DFT results

the wet-etch step in which aqueous OH⁻ breaks the Ga-N bond of the GaN cluster model Ga(OH)F(H2O)-NHGa(OH)2(H2O) (1 M etchant, +3 explicit H2O, hydrolytic cleavage) was studied in B3LYP-D4/C-PCM (remark: this method missed its lab check; the metal has fewer neighbors than in many solids, so may react far more easily than its film; the metal may hold too few waters; ωB97M-V's barriers on metals are below measured ones; forms with a further bridge, which can be much lower, were left out), where its Gibbs free energy increase at 25 °C between the two points that define the ωB97M-V barrier equals 62.1 kJ mol⁻¹. the aqueous cleavage of the Ge-Ge bond of GeH2-Ge on an edge of a ten-atom cage cut from germanium and capped with H, as on a (100) face (a cluster model of germanium) by F⁻ (direct mechanism with no adduct intermediate, 3 additional explicit waters, etchant concentration 1 mol/L) was studied in B3LYP-D4/C-PCM (remark: this method missed its lab check; ωB97M-V's barriers for Ge and SiGe are far above those from measured etch rates), where its Gibbs free energy increase at 25 °C between the two points that define the ωB97M-V barrier equals 171.2 kJ mol⁻¹. Within B3LYP-D4/C-PCM, the F⁻-mediated oxidation of the Si-Si linkage of cluster Si(SiH3)3-SiH3 (silicon model) by H2O2 in H2O (3 additional explicit water molecules, 1 M preassociated etchant, stepwise oxidation) (remark: this method missed its lab check) is found to have a Gibbs free energy increase at 25 °C between the two points that define the ωB97M-V barrier of 103.4 kJ mol⁻¹. Within B3LYP-D4/C-PCM, Si-N bond breaking in silicon nitride (modeled by the cluster Si(NH2)(OH)2-NH2) by an aqueous etchant of HF plus HCl (explicit solvation by 3 extra waters, 1 molar etchant in preassociated form, associative channel) (remark: this method missed its lab check; ωB97M-V's Si-N barriers are far below those from measured etch rates) is found to have a Gibbs free energy increase at 25 °C between the two points that define the ωB97M-V barrier of 34.3 kJ mol⁻¹. the aqueous oxidation of the Ge-Ge bond of Ge(OH)2-Ge on an edge of a ten-atom cage cut from germanium and capped with H, as on a (100) face (a cluster model of germanium) by H2O2 (etchant conc. 1 M, single-step oxidation, 3 added explicit H₂O) was studied in B3LYP-D4/C-PCM (remark: this method missed its lab check; ωB97M-V's barriers for Ge and SiGe are far above those from measured etch rates), where its Gibbs free energy increase at 25 °C between the two points that define the ωB97M-V barrier equals 118.7 kJ mol⁻¹.